Calculated properties

crystal  space group  theory  average Rb-site bond length (4 nearest neighbors) [Å]
Rb2Ga2SeTe3  C2  r²SCAN  3.589